| compound | system | functional | remark | initial-state ΔBE(O 1s) vs. the O mean in the defect-free film [eV] | O 1s binding energy shift in the initial-state approximation, relative to the same atom without the defect [eV] |
|---|---|---|---|---|---|
| amorphous In-Ga-Zn-O (In:Ga:Zn = 1:3:2) | O atom (bonded to 3 Zn; to 1 Ga and 3 Zn without the defect; 3.46 Å from the defect) at an O vacancy (charge +2; the missing O was bonded to 1 In, 1 Ga and 1 Zn; nearest metals Zn at 2.4 Å, In at 2.9 Å, Ga at 3.2 Å, Ga at 3.3 Å and Ga at 3.4 Å) | r2SCAN | not checked against measurements; a learned potential made the glass; without the cell's charged background, about 0.2 eV higher per unit of positive charge; with the core hole its sign may differ | -0.08 | 0.24 |